DFT results

compound & space group & system & functional & remark & result \\
\hline
interstitial F at the coincidence interface of C54 TiSi2(001) with two sheets of graphene & - & one solute atom per 0.59 nm², matched at 1:4 surface cells, rotated by 0.1°, graphene strained by -2.8% and -3.4%, with a the shortest axis and c the longest & r²SCAN+rVV10 & not checked against measurements; an idealized interface, with no sites tried inside the graphene & free-surface segregation energy from an interstitial site in bulk TiSi2 (negative if bound) (solute on the graphene fracture surface) -0.65 eV \\
β-Ga2O3 (C2/m) with Mo on 2.5% of the Ga sites (9.5×10²⁰ cm⁻³) & - & periodic array of neutral dopants, site beside 6 O, at the undoped r2SCAN lattice, no spin-orbit coupling & TASK on r²SCAN geometries & not checked against measurements & theoretical mean energy of the lowest majority-spin impurity band in the gap (above the valence band edge) 2.48 eV; theoretical bottom of the lowest majority-spin impurity band in the gap (above the valence band edge) 2.47 eV; theoretical top of the lowest majority-spin impurity band in the gap (above the valence band edge) 2.49 eV; degree of filling of the lowest majority-spin impurity band in the forbidden gap 100 %; share on Mo of the lowest majority-spin impurity band in the gap 82 %; share on Mo's neighbors of the lowest majority-spin impurity band in the gap 10 % \\
Pd(111) with one top-layer Pd atom replaced by C & - & structural relaxation displaces carbon from the site & r²SCAN+rVV10 on rescaled rev-vdW-DF2 geometries & the same calculation in rev-vdW-DF2 missed its lab check on pure metals & substitutional incorporation energy (C supplied by gaseous CH$_4$ minus 2 H$_2$, displaced Pd going to crystalline Pd) 2.27 eV; E$_{segr}$ from a like site at 4.5 Å depth to this site (negative if exothermic) -0.52 eV \\
polar orthorhombic (Pca21) ZrO2 with Ti on 6.25% of the cation sites & - & (001) film at 0% biaxial strain, one quasi-random Zr30Ti2O64 cell, uniform polarization reversal with the polar and spacer layers swapping roles & r2SCAN & not checked against measurements & switching barrier E$_b$ 32.2 meV per formula unit; reaction energy of polarization switching, E$_{final}$ − E$_{initial}$, without dopant rearrangement 0.0 meV per formula unit; c-axis spontaneous polarization, half the polarization change on switching 48.6 μC/cm2 \\
amorphous HfO$_2$ with 6.7×10¹⁴ OH/cm² & - & reaction O-H* + AlMe2(OiPr) → O-AlMe(OiPr)* + CH4 (AlMe2(OiPr) = isopropoxodimethylaluminium), 1.19 nm² surface unit cell, gas-phase pressure of 10 Pa & transition-state theory on r²SCAN+rVV10 & this method missed its lab check on sticking probabilities; includes a rearrangement of the surface; one patch of a glass that a learned potential made; with estimated vibrations & log10 of the prefactor of the reaction from the adsorbed state in s⁻¹ at 250 °C 12.8; log10 of the rate constant from the adsorbed state in s⁻¹ at 250 °C 5.0 \\
monoclinic As2Se3 & P21/c & Ga on As's site, on the 4e site with 3 Se neighbours at a mean 2.42 Å, in the growth that favours it most, with chemical potentials relative to the elements of -1.39 eV for Ga and 0 eV for As & r²SCAN+rVV10 with HSE06 band edges & not checked against measurements & E$_{form}$ at the VBM (q = 0) 0.72 eV; formation energy with the Fermi level at midgap 0.72 eV \\
gaseous HO2⁺ & - & triplet, cation of: hydroperoxyl radical & ωB97X-D3(BJ) & - & OH group charge (Hirshfeld) 0.60 e; net Hirshfeld charge on the oxygen atom carrying no hydrogen atoms 0.40 e; Hirshfeld spin population of the OH fragment 0.69; Hirshfeld atomic spin population of the O with no bonded H neighbors 1.31 \\
amorphous In-Ga-Zn-O (In:Ga:Zn = 5:1:3) & - & O atom (of a hydroxyl; neighbours In at 2.14 Å (which has 5 O), In at 2.20 Å (6 O), In at 2.60 Å (5 O); H at 1.000 Å; 1.0 Å from the defect) at an O vacancy holding two H (charge +2; as one H on metal and a hydroxyl; the missing O was bonded to 3 In and 1 Zn; nearest metals In at 2.1 Å, In at 2.1 Å, In at 2.6 Å, Zn at 2.7 Å and In at 3.6 Å) & HSE06 on r²SCAN geometries & such values missed their lab check; a learned potential made the glass; includes a lasting rearrangement of the glass & ¹⁷O quadrupole coupling C_Q (eQV_zz/h) -4.67 MHz; quadrupolar asymmetry parameter η$_Q$ 0.54 \\
isolated Ga⁰–Lu⁰ atom pair & - & best candidate found for the electronic ground state & scalar-relativistic r²SCAN & - & highest occupied one-electron energy level at an internuclear separation of 1.4 Å -3.49 eV; highest occupied one-electron energy level at an internuclear separation of 1.5 Å -4.08 eV; highest occupied one-electron energy level at an internuclear separation of 1.6 Å -4.03 eV; highest occupied one-electron energy level at an internuclear separation of 1.8 Å -3.67 eV; highest occupied one-electron energy level at an internuclear separation of 2 Å -4.20 eV; highest occupied one-electron energy level at an internuclear separation of 2.2 Å -4.33 eV \\
wurtzite aluminum nitride & P6$_3$mc & Mg–H defect pair (Mg$_{Al}$–H$_{i}$), most stable configuration of each charge state & r2SCAN & the pair may not be bound; not checked against measurements & V$_{rel}$ (q = -2, E$_F$ = VBM) 9.2 Å3; relaxation volume for q = -2, E$_F$ at the CBM -4.3 Å3; strain derivative of the defect formation energy, dE_f/dε, for biaxial tension in the (001) plane, q = -2, E$_F$ at the VBM -361 meV/%; strain derivative of the defect formation energy for uniaxial stress along [100] (tensile strain positive), charge state -2, E$_F$ at the VBM, minimum over defect orientations -133 meV/%; formation energy change per unit tensile strain under [100] uniaxial stress, highest value over orientations, q = -2, E$_F$ at the valence band maximum -126 meV/% \\
amorphous SiO$_2$ with 4.1×10¹⁴ OH/cm² & - & reaction [C5H8N2]H* + RuO4 → [C5H8N2]ORuO2(OH)* at a full inhibitor layer of 1,3-dimethylimidazol-2-ylidene (bound by IMe + H* → C5H9N2*; 0.7 per nm²), 1.45 nm² supercell & HSE06-D3(BJ)//r²SCAN+rVV10 & not checked against measurements; one patch of a glass that a learned potential made; the slab has a lower form & TS energy relative to separated reactants 0.42 eV; surface reaction barrier starting from the adsorbed state 1.04 eV; reaction energy to the adsorbed products, relative to the separated reactants -2.57 eV \\
monoclinic zirconia & - & Al–vacancy defect pair (AlZr–VO), charge +1, on the O site with 3 Zr at 2.05 to 2.16 Å, atom: O with 1 Al at 1.92 Å and 2 Zr at 2.05 to 2.09 Å, 1.9 Å from the defect & HSE06 ΔSCF on r²SCAN geometries & such values missed their lab check & O 1s BE shift referenced to the same crystallographic site in the pristine host 0.34 eV; O 1s BE shift referenced to the mean over O sites in the pristine host 0.09 eV \\
Si$_{0.5}$Ge$_{0.5}$(100)-(2×1), one H on each dimer atom, with 6.5 H nm⁻² subsequently substituted by F & - & reaction H(surface) + HF(g) → F(surface) + H2(g), 1.23 nm² surface cell & HSE06//r²SCAN+rVV10 & r2SCAN+rVV10 missed its lab check on metals; a rebuilt layer, which a real surface needn't reach; one random arrangement of the alloy & coverage-averaged reaction energy, 0 → this coverage -0.59 eV; ΔE$_r$ averaged over the coverage interval starting at 4.9 nm⁻² and ending at this coverage -0.46 eV \\
amorphous In-Ga-Zn oxide (In:Ga:Zn = 5:1:6) & - & H atom (of a hydroxyl; nearest O at 0.978 and 1.64 Å; its O has Zn at 2.09 Å (which has 5 O), In at 2.13 Å (6 O)) at interstitial H (charge -1; as a hydroxyl; nearest metals In at 2.5 Å, In at 2.6 Å, Zn at 2.6 Å, Zn at 2.7 Å and In at 2.9 Å) & HSE06 on r²SCAN geometries & such values missed their lab check, which had only other elements; a learned potential made the glass; it may ionize in a larger cell; metals trap two of the electrons, and in HSE06 such forms are almost never as stable as charge +1; includes a lasting rearrangement of the glass & ²H quadrupole coupling constant C_Q 0.242 MHz; quadrupolar asymmetry parameter η$_Q$ 0.10 \\
Si$_3$H$_8$* dissociation to SiH$_3$SiHSiH$_3$* + H* on Si-terminated RhSi(011), a MnP-type structure indexed with b < a < c & - & - & RPBE//rev-vdW-DF2 & it probably has a faster way to split; the reactant is unbound in this method, so this means little & energy barrier for the surface reaction from the adsorbed initial state 0.51 eV \\
amorphous InGaZnO4 (cooled at 270 K/ps) & - & O atom (bonded to 1 In and 2 Ga; 3.44 Å from the defect) at an O vacancy holding two H (charge +2; as one H on metal and a hydroxyl; the missing O was bonded to 2 In and 2 Zn; nearest metals Zn at 1.7 Å, Zn at 1.9 Å, In at 2.9 Å, In at 3.4 Å and Ga at 3.5 Å) & HSE06 on r²SCAN geometries & such values missed their lab check; a learned potential made the glass; includes a lasting rearrangement of the glass & ¹⁷O quadrupole coupling C_Q (eQV_zz/h) 4.59 MHz \\